Calculated properties

| formula | case | theory | remark | result |
|---|---|---|---|---|
| the aqueous cleavage of the Ge-O bond of Ge(OH)3-OSiH3 (a cluster model of SiGe's oxide) by water | 6 further explicit waters, in pure water, associative path | ωB97M-V/SMD//B3LYP-D4 | this method missed its lab check | electronic energy of the third intermediate relative to the separated reactants (adduct) -27.0 kJ/mol; electronic energy of the fourth transition state relative to the separated reactants (Ge-O breaks) -26.2 kJ/mol; electronic energy of the product complex relative to the separated reactants -42.7 kJ/mol |
| attack of HF2⁻(aq) that breaks the Hf–O bond of Hf(OSiH3)2(OH)-OSiH3 (a cluster representing hafnium silicate) | with 3 extra explicit water molecules and 1 M etchant, route where the new group first attaches to the metal | ωB97M-V/SMD//B3LYP-D4 | this method missed its lab check; includes the metal's uptake of water; the metal may hold too few waters; forms with a further bridge, which can be much lower, were left out | electronic energy of the third intermediate relative to the separated reactants (with the bond whole and a new group other than water on the metal) -174.8 kJ/mol; electronic energy of the fourth transition state relative to the separated reactants (Hf-O breaks) -135.5 kJ/mol; electronic energy of the product complex relative to the separated reactants -177.9 kJ/mol |
| the aqueous cleavage of the Si-N bond of Si(NH2)2(OH)-NHSiH3 (a cluster model of silicon nitride) by acid hydrolysis with H3O⁺ | 2 further explicit waters, etchant at 1 mol/L, associative path | ωB97M-V/SMD//B3LYP-D4 | this method missed its lab check | electronic energy of the third intermediate relative to the separated reactants (adduct) -123.2 kJ/mol; electronic energy of the fourth transition state relative to the separated reactants (2 H transfers) -91.1 kJ/mol; electronic energy of the fourth intermediate relative to the separated reactants (adduct) -172.6 kJ/mol; electronic energy of the fifth transition state relative to the separated reactants (Si-N breaks) -149.2 kJ/mol; electronic energy of the product complex relative to the separated reactants -195.2 kJ/mol |
| aqueous Si–N bond cleavage in Si(OH)3-NHSi(NH2)3 (Si3N4 cluster model) by H2O with the assistance of H3PO4 | extra explicit waters: 3, etchant: 1 M, mechanism: associative | ωB97M-V/SMD//B3LYP-D4 | this method missed its lab check | electronic energy of the third intermediate relative to the separated reactants (adduct) -72.3 kJ/mol; electronic energy of the fourth transition state relative to the separated reactants (Si-N breaks and H transfer) -52.5 kJ/mol; electronic energy of the product complex relative to the separated reactants -118.8 kJ/mol |
| Si–N bond-breaking reaction between OH⁻ and a cluster mimicking silicon nitride (Si(NH2)2(OH)-NHSiH3) under aqueous conditions | extra explicit waters: 4, etchant: 1 M, mechanism: associative | ωB97M-V/SMD//B3LYP-D4 | this method missed its lab check | electronic energy of the third intermediate relative to the separated reactants (adduct) -31.4 kJ/mol; electronic energy of the fourth transition state relative to the separated reactants (H transfer) -29.6 kJ/mol; electronic energy of the fourth intermediate relative to the separated reactants (adduct) -46.1 kJ/mol; electronic energy of the fifth transition state relative to the separated reactants (H transfer) -38.9 kJ/mol; electronic energy of the fifth intermediate relative to the separated reactants (adduct) -46.4 kJ/mol; electronic energy of the sixth transition state relative to the separated reactants (Si-N breaks) -45.0 kJ/mol |